Ni3Cu7(0 1 0) surface (space group #12), 5.3 Å thick film by LDA → mean density of states in a window of roughly ±0.2 eV centred on EF 1.078 states/eV per atom
YNi2Cu4, (101)-oriented film, slab thickness of about 8 Å, surface indexed in the ordered cell by PBEsol → mean density of states in a window of roughly ±0.2 eV centred on EF 0.656 states/eV per atom
Ru2PtCuAl2 (space group #65) by r2SCAN → mean density of states in a window of roughly ±0.2 eV centred on EF 0.781 states/eV per atom
TiCoGe (space group #186) by r2SCAN → mean density of states in a window of roughly ±0.2 eV centred on EF 0.880 states/eV per atom
Ca4Mg(1 1 0) surface (space group #87), 20.3 Å thick film by HSE06 → mean density of states in a window of roughly ±0.2 eV centred on EF 0.985 states/eV per atom
K2AlF6, (10-10) film, about 10 Å thick (on the ordered crystal's own axes), with Rb for the outermost K by HSE12 → mean density of states in a window of roughly ±0.2 eV centred on EF 0.503 states/eV per atom
SrMgAl4 (space group P6/mmm), (10-10) surface, 8.0 Å film by HLE17 (remark: doubtful) → mean density of states in a window of roughly ±0.2 eV centred on EF 0.465 states/eV per atom
BaY2Ag3(1 1 0) surface (space group #123), 7.9 Å thick film by r2SCAN+rVV10 → mean density of states in a window of roughly ±0.2 eV centred on EF 1.024 states/eV per atom
Ni5GeAs2, (001)-oriented film, ca. 11 Å thick, in the ordered crystal's own setting, outermost As sites occupied by Sb by HSE12s+SOC → mean density of states in a window of roughly ±0.2 eV centred on EF 0.336 states/eV per atom
Mg4Rh5Ge (space group P4/mmm) by r2SCAN → mean density of states in a window of roughly ±0.2 eV centred on EF 0.380 states/eV per atom
Sc4C2F(11-20) surface (space group #166), 8.2 Å thick film by BEEF-vdW → mean density of states in a window of roughly ±0.2 eV centred on EF 0.692 states/eV per atom
ZrIrAs(11-20) surface (space group #187), 10.8 Å thick film by PBEsol → mean density of states in a window of roughly ±0.2 eV centred on EF 0.476 states/eV per atom
Y5AuTe4, (001) film, about 9 Å thick (on the ordered crystal's own axes), with In for the outermost Y by optB88-vdW → mean density of states in a window of roughly ±0.2 eV centred on EF 0.397 states/eV per atom
NbV4W5 (space group #123) by r2SCAN → mean density of states in a window of roughly ±0.2 eV centred on EF 0.775 states/eV per atom
beta-ZrSi (space group Cmcm), (100) surface, 9.3 Å film by r2SCAN → mean density of states in a window of roughly ±0.2 eV centred on EF 0.677 states/eV per atom
Ti5Se4(1 1 0) surface (space group #87), 20.3 Å thick film by OFR2 → mean density of states in a window of roughly ±0.2 eV centred on EF 0.709 states/eV per atom